First-principles data

| Crystal | Space group | Case | experiment | Method | Remark | Result |
|---|---|---|---|---|---|---|
| Hf3CN2 | #164 | - | - | PET-OMat-S (machine-learned potential) | - | shear modulus (Hill average) 157.4 GPa; Young's modulus (Hill average) 388.7 GPa; elastic constant C11 450.0 GPa; elastic constant C12 133.5 GPa; elastic constant C13 151.8 GPa; elastic constant C33 423.1 GPa |
| ZB GaAs (110) | - | 8.2 Å film | surface energy = 0.73 J/m² (single crystal, (110) face, indentation bend fracture) | DFT (PBE) | - | surface energy 0.56 J/m2 |
| hcp Gd | P63/mmc | (0001) surface, 8.7 Å film | - | revPBE | doubtful: it includes the strain energy of another functional's geometry | surface energy 0.82 J/m2 |
| Ge3Si5C5Sn3 | #6 | - | - | MACE-MPA-0 (machine-learned potential) | - | energy of formation 0.35 eV/atom |
| ordered Ge0.25Sn0.375Si0.375 | #160 | - | - | GFN1-xTB (tight binding) | - | elastic constant C44 21.76 GPa; highest zone-centre vibration of the computed cell 400.9 cm⁻¹ |
| GaAl2P3 | #1 | Zn_Al defect (site 2 of 4), 1 in 8 | - | PW91 | doubtful: it includes the strain energy of another functional's geometry | substitution energy 1.53 eV |
| SnGa4Se7 | #7 | neutral V_Ga defect (site 3 of 4), 24-atom cell, from the pure elements | - | PET-OMAD-S (machine-learned potential) | - | defect formation energy 2.71 eV |
| fcc Ir | - | neutral O_i defect, 27-atom cell, from the pure elements | - | DFT (r2SCAN) | doubtful | defect formation energy 4.97 eV |